Within r2SCAN ΔSCF on r2SCAN+rVV10 geometries, a C atom (bonded to 3 H and O; one of 4 alike) of intact adsorbed Hf(OMe)4 on clean Ru(0001) surface (coverage 0.99 per nm²) (remark: its lab check passed, but had no case like this; the hole is probably overscreened in this small cell; a charge-transfer final state, so the main line may lie higher) is found to have a core-level C 1s binding energy (from the Fermi level, calibrated to one measured line) of 286.65 eV.